DFT results

Formula; Case; Functional; Remark; O 1s core ionization energy (relative to the vacuum level of the surface with no adsorbate, calibrated using one experimental peak) [eV]; O 1s BE shift from the substrate signal [eV]
HfO2(001) (monoclinic, aminated, 3.8 bridging NH2 + 3.8 bridging OH per nm²); "O atom (bonded to H and C; donating an H bond to O) of intact adsorbed HCOOH, coverage 0.95 per nm²"; PBEsol ΔSCF on r2SCAN+rVV10 geometries; "its lab check passed, but had no case like this; the surface is metastable, as it has a lower form; at best metastable, as a reacted form is lower"; 538.68; 3.87
OH-terminated amorphous SiO2 (4.1 OH nm⁻²); "O atom (in C2H7O3Si; bonded to H and Si; donating an H bond to O) of the adsorbed product of the step O-Si(OMe)3* + H2O → O-Si(OH)(OMe)2* + MeOH (earlier: Si(OMe)4 binds at O-H and loses OMe as MeOH), coverage 0.69 per nm²"; PBEsol ΔSCF on r2SCAN+rVV10 geometries; "its lab check passed, but had no case like this; one small patch, and a learned potential made the glass; the surface is metastable, as it has a lower form; the product may have lower forms"; 537.96; -0.21
bare amorphous Al2O3 substrate; "O atom (bonded to H and C; donating an H bond to O) of intact adsorbed acetic acid, coverage 0.90 per nm²"; HSE06 ΔSCF on r2SCAN+rVV10 geometries; "one small patch, and a learned potential made the glass; at best metastable, as a reacted form is lower"; 540.05; 3.22